Within optB88-vdW//r2SCAN+rVV10, the reaction N-H* + Hf(NMe2)4 → N-Hf(NMe2)3* + HNMe2 (Hf(NMe2)4 = tetrakis(dimethylamido)hafnium) at a full inhibitor layer of dichlorodimethylsilane (bound by SiMe2Cl2 + H* → SiC2H6Cl* + HCl; 2.6 per nm²), less one molecule per cell, on a-Si3N4 with 4.3 NH2/nm² and 4.3 NH/nm² (cell footprint 1.16 nm²) (remark: not checked against measurements; its edge-sharing tetrahedra may be unusually reactive; one patch of a glass that a learned potential made; the slab has a lower form) is found to have an ETS − E(separated reactants) of -0.07 eV, an activation barrier from the adsorbed state of 1.07 eV, an ETS(inhibited) − ETS(uninhibited), each at its best site of 0.87 eV, a reaction energy with the products still adsorbed, referenced to the separated reactants of -1.20 eV and a ΔEr for non-interacting reactants going to non-interacting products of -0.70 eV.
The reaction O-H* + Hf(MeCp)2Me2 → O-Hf(MeCp)Me2* + MeCpH (Hf(MeCp)2Me2 = dimethylbis(methylcyclopentadienyl)hafnium) at a full inhibitor layer of butanethiol (bound by BuSH + OH* → C4H9S* + H2O; 3.3 per nm²), less one molecule per cell, on amorphous HfO2 with 6.7 OH per nm² (1.19 nm² cell) was studied in r2SCAN+rVV10 (remark: not checked against measurements; an unconfirmed saddle; one patch of a glass that a learned potential made), where its ETS − E(separated reactants) equals 0.42 eV, its activation barrier from the adsorbed state equals 1.29 eV and its ETS(inhibited) − ETS(uninhibited), each at its best site equals 0.47 eV.
The reaction O-H* + GaCl3 → O-GaCl2* + HCl on a-SiO2 slab with 4.1 surface OH per nm² (cell footprint 1.45 nm²) was studied in r2SCAN+rVV10 (remark: this method missed its lab check on barriers; one patch of a glass that a learned potential made; the reference surface relaxed to a lower form; the slab has a lower form), where its ETS − E(separated reactants) equals -0.58 eV.
The reaction Hf(NEtMe)4 → Hf(NEtMe)3* + NEtMe* (Hf(NEtMe)4 = tetrakis(ethylmethylamido)hafnium) at a full inhibitor layer of acetylacetone (enol) (bound by Hacac → C5H7O2* + ½ H2; 2.5 per nm²) on Ru (0001), bare (cell footprint 1.57 nm²) was studied in r2SCAN+rVV10 (remark: not checked against measurements; the inhibitors move aside, over an unknown barrier), where its ETS − E(separated reactants) equals 0.65 eV, its activation barrier from the adsorbed state equals 1.80 eV, its ETS(inhibited) − ETS(uninhibited), each at its best site equals 3.74 eV and its reaction energy with the products still adsorbed, referenced to the separated reactants equals -1.19 eV.
The reaction Ru(tmm)(CO)3 → C7H5O3Ru* + H* (by C-H scission; Ru(tmm)(CO)3 = tricarbonyl(trimethylenemethane)ruthenium) at a full inhibitor layer of ethanol (bound by EtOH → C2H5O* + ½ H2; 6.7 per nm²) on W (110), bare (cell footprint 1.48 nm²) was studied in r2SCAN+rVV10 (remark: not checked against measurements; the inhibitors move aside, over an unknown barrier; the top may be a constrained point on the way into the layer), where its ETS − E(separated reactants) equals 3.36 eV and its ETS(inhibited) − ETS(uninhibited), each at its best site equals 9.14 eV.
The reaction O-H* + Ru(EtCp)2 → O-Ru(EtCp)* + EtCpH (Ru(EtCp)2 = bis(ethylcyclopentadienyl)ruthenium) at a full inhibitor layer of aniline (bound by aniline + OH* → C6H6N* + H2O; 4.5 per nm²), less one molecule per cell, on a-Al2O3 slab with 7.2 surface OH per nm² (cell footprint 1.11 nm²) was studied in HSE06-D3(BJ)//r2SCAN+rVV10 (remark: not checked against measurements; a surface atom is drawn up, over an unknown barrier; from a constrained structure, not a true saddle; one patch of a glass that a learned potential made; the slab has a lower form), where its ETS − E(separated reactants) equals 4.27 eV and its ETS(inhibited) − ETS(uninhibited), each at its best site equals 3.31 eV.
The reaction [C5H7O2]* + Ru(PhEt)(Et-chd) → [C5H7O2]Ru(PhEt)* + Et-chd (Ru(PhEt)(Et-chd) = (1-ethyl-1,4-cyclohexadiene)(ethylbenzene)ruthenium) at a full inhibitor layer of acetylacetone (enol) (bound by Hacac → C5H7O2* + ½ H2; 3.4 per nm²) on clean TiN(100) (cell footprint 1.78 nm²) was studied in optB88-vdW//r2SCAN+rVV10 (remark: not checked against measurements; from a constrained structure, not a true saddle), where its ETS − E(separated reactants) equals 4.34 eV and its activation barrier from the adsorbed state equals 5.23 eV.